Calculated properties

B1 InN(001) surface, slab thickness = 9.3 Å
functional: PBEsol
DOS within ~0.2 eV of E_F: 0.160 states/eV per atom

AlNi, (110) film, ~14 Å thick, outermost Al replaced by Pt
functional: PBE
DOS within ~0.2 eV of E_F: 0.556 states/eV per atom

MnP-type PdSi
functional: LDA
DOS within ~0.2 eV of E_F: 0.272 states/eV per atom

rock-salt ScS(001) surface in Fm-3m, slab thickness = 12.9 Å
functional: PBE
DOS within ~0.2 eV of E_F: 0.515 states/eV per atom

fluorite-type CoSi2
functional: LDA
DOS within ~0.2 eV of E_F: 0.342 states/eV per atom
mean Fermi speed: 7.450 10⁵ m/s

rock-salt HfC in Fm-3m
functional: LDA
DOS within ~0.2 eV of E_F: 0.147 states/eV per atom

AuCd-type IrMo(001) surface, slab thickness = 9.6 Å
functional: PBEsol
DOS within ~0.2 eV of E_F: 0.926 states/eV per atom

rutile VO2
functional: PBEsol
DOS within ~0.2 eV of E_F: 0.503 states/eV per atom
spin polarization P close to the Fermi level: 83.01 %
maximum site-projected spin moment: 1.015 Bohr magnetons

CrMoO4(100) surface in Cmmm, slab thickness = 6.5 Å
functional: PBE
remark: not the ground state
DOS within ~0.2 eV of E_F: 0.562 states/eV per atom
spin polarization P close to the Fermi level: 79.51 %
maximum site-projected spin moment: 2.374 Bohr magnetons

PdCoSi2(001) surface in P21, slab thickness = 13.8 Å
functional: LDA
DOS within ~0.2 eV of E_F: 0.444 states/eV per atom

B2 CoFe in Pm-3m, (110) surface, 7.9 Å film
functional: PBE
DOS within ~0.2 eV of E_F: 0.668 states/eV per atom
spin polarization P close to the Fermi level: -58.50 %
maximum site-projected spin moment: 2.841 Bohr magnetons

Cu4Al in R-3m, (10-11) surface, 6.8 Å film
functional: LDA
DOS within ~0.2 eV of E_F: 0.311 states/eV per atom

Mo2W(010) surface in Cmmm, slab thickness = 13.2 Å
functional: PBEsol
DOS within ~0.2 eV of E_F: 0.667 states/eV per atom

CuIr in R-3m
functional: r²SCAN
DOS within ~0.2 eV of E_F: 1.131 states/eV per atom
mean Fermi speed: 3.802 10⁵ m/s

ordered Hf0.5Zr0.5C(11-20) surface in R-3m, slab thickness = 8.2 Å
functional: PBE
DOS within ~0.2 eV of E_F: 0.397 states/eV per atom

Ag3Au, (111) film, ~10 Å thick, outermost Ag replaced by Zn
functional: PBE
remark: doubtful
DOS within ~0.2 eV of E_F: 0.333 states/eV per atom

GaHf2(101) surface in I4/mcm, slab thickness = 6.2 Å
functional: PBEsol
DOS within ~0.2 eV of E_F: 0.813 states/eV per atom

GeSi3C3Sn in P3m1
functional: r²SCAN
DOS within ~0.2 eV of E_F: 0.136 states/eV per atom

Ti2SiGe in C2/m, (010) surface, 7.3 Å film
functional: PBEsol
DOS within ~0.2 eV of E_F: 0.836 states/eV per atom

ordered NiGe0.5Si0.5(100) surface in Pmn21, slab thickness = 10.2 Å
functional: revPBE
DOS within ~0.2 eV of E_F: 0.399 states/eV per atom

L11 CuNi(10-10) surface in R-3m, slab thickness = 5.6 Å
functional: PBEsol
DOS within ~0.2 eV of E_F: 1.298 states/eV per atom

FeSb(11-20) surface in P63/mmc, slab thickness = 6.0 Å
functional: PBE
DOS within ~0.2 eV of E_F: 1.568 states/eV per atom
spin polarization P close to the Fermi level: -57.02 %
maximum site-projected spin moment: 2.348 Bohr magnetons

Ti2HfN2O(110) surface in I4mm, slab thickness = 4.3 Å
functional: revPBE
DOS within ~0.2 eV of E_F: 0.525 states/eV per atom

ReFe3 in P63/mmc, (0001) surface, 10.0 Å film
functional: PBEsol
remark: doubtful
DOS within ~0.2 eV of E_F: 1.304 states/eV per atom